1. polar orthorhombic (Pca21) ZrO2 with Sc on 6.25% of the cation sites and compensating vacancies on 1.56% of the O sites, (001) film, 0% biaxial strain, one Zr30Sc2O63 SQS: r²SCAN+rVV10 effective CN of Sc 6.2, average bond length of Sc 2.139 angstrom, effective CN of Zr 6.7, average bond length of Zr 2.143 angstrom, effective CN of O 3.4, average bond length of O 2.142 angstrom
2. perovskite CaTiO3 with 2 substitutional Sc_Ti and 1 V_O in 8 formula units, space group P1, fully optimized lattice, most stable atomic arrangement found: r²SCAN+rVV10 (remark: not checked against measurements) effective coordination number (ECN) of scandium 5.8, maximum displacement d_max of Sc from its ideal site 0.20 angstrom, average Ti bond length 1.924 angstrom, smallest nearest-neighbor distance around Ti 1.853 angstrom, effective coordination number (ECN) of titanium 5.4, maximum displacement d_max of Ti from its ideal site 0.25 angstrom
3. P21/c monoclinic phase of Hf0.5Zr0.5O2 with Sc dopants on 6.25% of cation sites and W co-dopants on 3.12%, σ = 0, single SQS configuration, Zr15Hf14Sc2WO64: r²SCAN+rVV10 effective CN of Sc 6.4, average bond length of Sc 2.145 angstrom, effective CN of Hf 6.7, average bond length of Hf 2.126 angstrom, effective CN of Zr 6.7, average bond length of Zr 2.138 angstrom
4. anatase-type TiO2 with Ti-site co-doping by 2 Sc and 1 Mo per 16 formula units, lowest in energy of the arrangements tried, relaxed to σij = 0, P-4m2 space group: r²SCAN+rVV10 (remark: not checked against measurements) effective coordination number (ECN) of scandium 5.9, maximum displacement d_max of Sc from its ideal site 0.02 angstrom, average Mo bond length 1.891 angstrom, smallest nearest-neighbor distance around Mo 1.856 angstrom, effective coordination number (ECN) of molybdenum 5.7, maximum displacement d_max of Mo from its ideal site 0.00 angstrom
5. tetragonal (P42/nmc) Hf0.5Zr0.5O2 with Ga on 3.12% of the cation sites, Sc on 3.12% of the cation sites and compensating vacancies on 1.56% of the O sites, stress-free, one quasi-random Hf15Zr15GaScO63 cell: r²SCAN+rVV10 effective CN of Sc 6.6, average bond length of Sc 2.161 angstrom, effective CN of O 3.3, average bond length of O 2.131 angstrom
6. polar orthorhombic (Pca21) Hf0.5Zr0.5O2 with Sc on 6.25% of the cation sites and compensating vacancies on 1.56% of the O sites, stress-free, one quasi-random Hf15Zr15Sc2O63 cell: r²SCAN+rVV10 effective CN of Sc 6.2, average bond length of Sc 2.137 angstrom, effective CN of Hf 6.7, average bond length of Hf 2.129 angstrom, effective CN of Zr 6.7, average bond length of Zr 2.142 angstrom
7. polar orthorhombic (Pca21) Hf0.5Zr0.5O2 with Sc on 6.25% of the cation sites and compensating vacancies on 1.56% of the O sites, (001) film, -1% biaxial strain, one Hf15Zr15Sc2O63 SQS: r²SCAN+rVV10 effective CN of Sc 6.3, average bond length of Sc 2.128 angstrom, effective CN of Hf 6.7, average bond length of Hf 2.121 angstrom, effective CN of Zr 6.7, average bond length of Zr 2.134 angstrom
8. tetragonal (P42/nmc) Hf0.5Zr0.5O2 with Sc on 18.8% of the cation sites and compensating vacancies on 4.69% of the O sites, stress-free, one quasi-random Hf13Zr13Sc6O61 cell: r²SCAN+rVV10 (remark: the tetragonal cell is distorted, and is tetragonal only on average; nearer to cubic than to tetragonal) effective CN of Sc 6.5, average bond length of Sc 2.161 angstrom, effective CN of Hf 6.8, average bond length of Hf 2.133 angstrom, effective CN of Zr 6.8, average bond length of Zr 2.154 angstrom